Computed values

Q: What does r2SCAN give for CuGaAsCl (I212121) (-1.6% biaxial strain in the (100) plane)?
A: The theoretical smallest direct gap is 0.712 eV.

Q: What does HSE06@PBE give for InGa₂BP₄ (P3m1)?
A: The theoretical smallest direct gap is 0.827 eV.

Task: estimate the GW (G0W0 from PBE) result for rhombohedral perovskite potassium metaniobate.
Answer: theoretical smallest direct gap 4.824 eV

Q: What does GW (G0W0 from PBE) give for YScAlN₃ (Imm2)?
A: The theoretical smallest direct gap is 2.008 eV.

Q: What does PBE0@PBE give for Hf₃ZrO₈ (P4̄m2) (biaxial ε∥ = +2.4%, (001) plane)?
A: The theoretical smallest direct gap is 6.736 eV.

Q: What does HSE03 give for orthorhombic iron diselenide?
A: The theoretical smallest direct gap is 1.896 eV.

Task: estimate the HSE06 result for Hf2N2S (P-3m1).
Answer: theoretical smallest direct gap 2.977 eV

Q: What does PBE+U give for cubic perovskite lead(II) titanate?
A: The theoretical smallest direct gap is 2.049 eV.

Task: estimate the WC result for InAlN2 (R-3m) (+1% biaxial strain in the (0001) plane, other dimensions held).
Answer: theoretical smallest direct gap 2.032 eV
Experimentally, Al0.5In0.5N (alloy, wurtzite, P63mc) has an optical gap of 2.56 eV (film, sputtered on sapphire, degenerate n-type 10^20-10^21 cm-3, Burstein-Moss shifted).

Task: estimate the PBE result for KScTi₂O₆ (Fm3̄m).
Answer: theoretical smallest direct gap 1.151 eV

Task: estimate the PBEsol result for Bi4PO4I (C2/m) (+1% biaxial strain in the (010) plane).
Answer: theoretical smallest direct gap 0.291 eV

Q: What does PBEsol give for Cd4S2SeTe (Cm)?
A: The theoretical smallest direct gap is 0.380 eV.